Calculated properties

| Crystal | Space group | System | experiment | Theory | Remark | Surface energy γ [J/m²] |
|---|---|---|---|---|---|---|
| Pb1 Se1 Sn1 Te1 (11-20) surface | R3m | film 6.6 angstroms in thickness | - | PET-OMat-S (machine-learned potential) | - | 0.35 |
| Ag2CuSn | Pmmn | (100) surface, 4.7 Å film | - | RPBE | - | 0.67 |
| η-AuSn4 (001) surface | Ccce | film 6.7 angstroms in thickness | - | MACE-MPA-0 (machine-learned potential) | - | 0.37 |
| Mo4 Ta1 (010) surface | Fmmm | film 4.5 angstroms in thickness | - | EAM (force field) | - | 2.14 |
| Si2 Ti1 Zr1 (100) surface | Pmn21 | film 3.7 angstroms in thickness | - | PBE | doubtful: it includes the strain energy of another functional's geometry | 1.96 |
| Al1 As2 In2 Sb1 (010) surface | Imm2 | film 6.5 angstroms in thickness | - | PBEsol | - | 0.61 |
| CoNi2Si6 | I4/mmm | (100) surface, 3.8 Å film | - | PBE | doubtful: it includes the strain energy of another functional's geometry | 1.46 |
| rutile HfO2 | P42/mnm | (001) surface, 4.9 Å film | - | vdW-DF-C09 | doubtful: it includes the strain energy of another functional's geometry | 2.62 |
| Al2 Nb1 Ru4 Ti1 (10-10) surface | R-3m | film 5.0 angstroms in thickness | - | WC | doubtful: it includes the strain energy of another functional's geometry | 3.11 |
| C2 Ge3 Si5 (100) surface | I-4m2 | film 7.1 angstroms in thickness | - | LDA | doubtful: it includes the strain energy of another functional's geometry | 1.11 |
| Te1 Zn1 (110) surface | F-43m | film 10.9 angstroms in thickness | surface energy = 0.56 J/m² ((110) face, fracture energy, fracture experiments) | PBEsol | doubtful: it includes the strain energy of another functional's geometry | 0.41 |
| Hf1 O4 Sn1 (100) surface | P-421m | film 9.7 angstroms in thickness | - | r2SCAN | doubtful: it includes the strain energy of another functional's geometry | 1.52 |
| zinc-blende TaC (110) surface | - | film 10.2 angstroms in thickness | TaC (phase not stated): mean surface energy = 1.29 J/m² (1373 K) | WC | doubtful: it includes the strain energy of another functional's geometry | 2.56 |
| In1 N3 Sc2 (001) surface | Immm | film 9.6 angstroms in thickness | - | PBEsol | - | 2.71 |
| Cd2 Se4 Te1 Zn3 (100) surface | Imm2 | film 6.3 angstroms in thickness | - | PBE | - | 0.28 |
| Mg1 O1 (001) surface | Pm-3n | film 6.6 angstroms in thickness | Mg1 O1 (Fm-3m): surface energy = 1.2 J/m² ((001) face, extrapolated to 0 K) | rigid-ion Morse (force field) | - | 1.57 |